Computed values

Calculations on Mg3PdAu5Zn3 in Imm2, orthorhombic with r2SCAN yield a formation energy of -0.5 eV/atom.
Calculations on TiCo5Al4 in P4/mmm, tetragonal with MACE-MPA-0 (machine-learned potential) yield a formation energy of -0.6 eV/atom.
Calculations on Ir7Ga in Fm-3m with PBEsol yield a formation energy of -0.1 eV/atom.
Calculations on As2Se3 in C2/m, monoclinic with rev-vdW-DF2 yield a formation energy of -0.1 eV/atom. As measured, As2Se3 (phase not stated) has a formation enthalpy of -103 kJ/mol (single crystal, 298.15 K, uncertainty 21 kJ/mol, direct synthesis calorimetry).